LDA gives Co₃NiSi₈ (space group Cmmm, orthorhombic) a lattice constant a of 7.501 Å, a lattice constant b of 10.59 Å, a lattice constant c of 3.738 Å, a density of 5.146 g/cm³ and a mean distance to the nearest neighbour of 2.283 Å.
PBE predicts that PdSi (space group P2₁3, cubic) has a lattice constant a of 4.887 Å, a density of 7.656 g/cm³, a mean distance to the nearest neighbour of 2.584 Å and a shortest distance from Pd to another atom of 2.584 Å. When PdSi (Pnma) is measured, the density is 7.69 g/cm³.